Simulation summary

HSE06 ΔSCF on r2SCAN geometries predicts that a Ga atom (with a share of the trapped electrons; neighbours O at 1.99, 2.02, 2.13 and 2.26 Å; nearest metal Ga at 2.45 Å; 1.45 Å from the defect) at an O vacancy (charge 0; the missing O was bonded to 3 Ga; nearest metals Ga at 1.4 Å, Ga at 1.5 Å, Ga at 2.3 Å, Ga at 3.2 Å and Ga at 3.6 Å) in amorphous Ga$_{2}$O$_{3}$ (remark: not checked against measurements; a learned potential made the glass) has a Ga 2p binding energy relative to the average for gallium in the defect-free film of -0.65 eV.
HSE06 ΔSCF on r2SCAN geometries predicts that a Ga atom (neighbours O at 1.83, 1.85, 1.85 and 1.92 Å; nearest metal Zn at 3.05 Å; 3.78 Å from the defect) at an O vacancy (charge +2; the missing O was bonded to 2 In, 1 Ga and 1 Zn; nearest metals Ga at 2.1 Å, In at 2.4 Å, Zn at 2.6 Å, In at 2.8 Å and Zn at 3.2 Å) in amorphous InGaZnO4 (remark: not checked against measurements; a learned potential made the glass; includes a lasting rearrangement of the glass; without the cell's charged background, about 0.2 eV higher per unit of positive charge) has a Ga 2p binding energy relative to the average for gallium in the defect-free film of 0.31 eV.
r2SCAN ΔSCF gives a Ga atom (with a share of the trapped electrons; neighbours O at 2.02, 2.06 and 2.12 Å; nearest metal Ga at 2.85 Å; 3.99 Å from the defect) at interstitial H (charge -1; as a hydroxyl; nearest metals Zn at 2.4 Å, Ga at 2.5 Å, Zn at 2.6 Å, Ga at 2.7 Å and Zn at 2.7 Å) in amorphous 1:2:1 indium-gallium-zinc oxide (remark: not checked against measurements; a learned potential made the glass; it may ionize in a larger cell; metals trap two of the electrons, and in HSE06 such forms are almost never as stable as charge +1; without the cell's charged background, about 0.2 eV higher per unit of positive charge) a Ga 2p binding energy relative to the average for gallium in the defect-free film of -1.01 eV.
LAK ΔSCF on r2SCAN geometries predicts that a Ga atom (neighbours O at 1.85, 1.87, 1.89 and 1.90 Å; nearest metal In at 3.01 Å) in amorphous 3:2:1 indium-gallium-zinc oxide (melt-quench model no. 2, without defects) (remark: not checked against measurements; a learned potential made the glass) has a Ga 2p binding energy relative to the average for gallium in the defect-free film of 0.79 eV.